| formula | symmetry | case | functional | remark | result | measured |
|---|---|---|---|---|---|---|
| alpha-beryllium oxide | - | +3.6% biaxial strain in the (0001) plane, other dimensions held | SevenNet-l3i5+D3(BJ) (machine-learned potential) | - | energy difference ΔE with respect to the unstrained lattice 27.82 meV/atom; average in-plane normal stress (+ tensile, − compressive) 16.85 GPa | - |
| TiSiO4 | P21/c | - | rigid-ion Morse (force field) | - | atomic volume 9 Å3/atom | - |
| Nb2 O8 Ti1 V1 | #8 | +1.5% uniaxial strain along [010] | DFT-PBEsol | - | atomic volume 13 Å3/atom | - |
| As2 B4 N1 P1 | #25 | - | SevenNet-0 (machine-learned potential) | doubtful: it includes the strain energy of another functional's geometry | E_form 0.3 eV/atom | - |
| ordered Hf₀.₅Zr₀.₅N | #187 | +2.25% biaxial strain in the (10-10) plane, other dimensions held | vdW-DF-C09 | - | D(E) averaged from about 0.2 eV below to about 0.2 eV above EF 0.286 states/eV per atom; energy difference ΔE with respect to the unstrained lattice 23.12 meV/atom; average in-plane normal stress (+ tensile, − compressive) 13.25 GPa | - |
| Ni1 Pd1 | #221 | - | LAK | doubtful: it includes the strain energy of another functional's geometry | ΔE relative to P4/mmm 31.31 meV/atom | - |
| Ba2ZrTiO6 | Fm-3m | +1.5% biaxial strain in the (001) plane | B3LYP | - | computed Eg (direct) 4.112 eV | - |
| Al1 Cu1 Se4 Si1 | #82 | - | DFT-PBE | - | atomic volume 23 Å3/atom | - |
| TiRuNiAl | P4mm | - | DFT-PBEsol | doubtful | ⟨vF⟩ 3.537 10⁵ m/s | - |
| Mo1 S8 Ta1 W2 | #156 | +1.5% uniaxial strain along [1-100] | r2SCAN+D3(BJ) | - | length of lattice vector a 3.241 Å; unit-cell parameter c 24.58 Å; density ρ 6.756 g/cm³; mean nearest-neighbour distance 2.419 Å; shortest S–neighbor distance in the first coordination shell 2.408 Å; maximum distance from S to its first-shell neighbors 2.452 Å | - |
| Al1 Cu1 | #187 | - | PBEsol+D3(BJ)-ATM | without LO-TO splitting | ω_max(Γ) 333 cm^-1 | - |
| GeZrO3 | Pnma | - | DFT-PBEsol | - | E_form -2.4 eV/atom | - |
| Ba3 O9 Sn1 Ti2 | #65 | -1% biaxial strain in the (001) plane | DFT-PBE | - | atomic volume 13 Å3/atom | - |
| lead metaantimonate (PbSb₂O₆) | #162 | at 6 GPa | DFT-PBE | doubtful | birefringence (ne − no) -0.057 | - |
| Fe3 Li4 O8 Sb1 | #12 | - | PBE+U | - | E_form -2.0 eV/atom | - |
| B2 NbRu | #221 | - | DFT-PBE | - | E_form -0.2 eV/atom | - |
| WHfO4 | Cmmm | - | DFT (LDA) | - | E_form -3.0 eV/atom | - |
| ordered FeS₀.₇₅Te₀.₂₅ | #99 | +1% biaxial strain in the (001) plane | vdW-DF | - | D(E) averaged from about 0.2 eV below to about 0.2 eV above EF 0.617 states/eV per atom; maximum spin magnetic moment on a single atom 0.003 Bohr magnetons | - |
| Cl1 H1 Na2 | #166 | -2.4% biaxial strain in the (0001) plane, other dimensions held | DFT-PBEsol | - | lowest zone-center optical phonon frequency (negative if imaginary) 141.7 cm^-1; mean electronic dielectric constant ε∞ 2.887 | - |
| Cs1 Pt2 Se3 | #166 | - | DFT (LDA) | - | electron band mass 0.35 m_0 | - |
| Ge4 H4 I1 N1 | - | ultrathin sheet | revPBE | doubtful | electron affinity (EA) 3.2 eV | - |
| C1 Cr1 N3 W3 | #156 | - | DFT-r2SCAN | - | D(E) averaged from about 0.2 eV below to about 0.2 eV above EF 0.465 states/eV per atom | - |
| TiNbSi2 | Immm | +1% biaxial strain in the (001) plane | LAK | - | D(E) averaged from about 0.2 eV below to about 0.2 eV above EF 0.408 states/eV per atom; ⟨vF⟩ 5.971 10⁵ m/s | - |
| ordered Mg₀.₂₅Zn₀.₇₅O | #6 | - | SevenNet-0 (machine-learned potential) | - | energy difference ΔE with respect to the Pmn21 ordered configuration -0.607 meV/atom | - |
| Hf2 N3 V1 | #164 | - | DFT-PBEsol | doubtful: it includes the strain energy of another functional's geometry | E_form -1.7 eV/atom | - |
| Ga4TeSe2S | P3m1 | -3.6% biaxial strain in the (0001) plane | RPBE+D3 | - | atomic volume 25 Å3/atom | - |
| MoReSe4 | P-6m2 | - | DFT (LDA) | - | E_form -0.4 eV/atom | - |
| Fe4Se3F5 | Cmcm | - | DFT-r2SCAN | not the ground state | D(E) averaged from about 0.4 eV below to about 0.4 eV above EF 0.380 states/eV per atom; spin polarisation near the Fermi level -32.15 %; maximum spin magnetic moment on a single atom 3.545 Bohr magnetons | - |
| NiAs-type titanium arsenide | #194 | - | DFT-PBEsol | - | density ρ 5.954 g/cm³; mean nearest-neighbour distance 2.578 Å; length of lattice vector a 3.606 Å; unit-cell parameter c 6.083 Å; Ti-site bond length averaged over the 8 nearest neighbours 2.694 Å | a = 3.64, c = 6.15 Å (β, NiAs type) |
| Ti2HfCN2 | Immm | -2.4% biaxial strain in the (100) plane | PET-OMat-S (machine-learned potential) | - | atomic volume 10 Å3/atom | - |
| copper gallium oxide (CuGaO₂) | #160 | +2.25% uniaxial strain along [11-20] | DFT-PBEsol | - | length of lattice vector a 3.228 Å; unit-cell parameter c 15.50 Å; density ρ 5.781 g/cm³; mean nearest-neighbour distance 1.896 Å; shortest Ga–neighbor distance in the first coordination shell 1.847 Å; maximum distance from Ga to its first-shell neighbors 1.968 Å | unstrained CuGaO2 (R-3m): density = 6.034 g/cm³ (X-ray) |
| scandium chromite (ScCrO₃) | #161 | spins alternating (0001) planes | PBE+U | - | total magnetic moment per atom 0.0 Bohr magnetons per atom | - |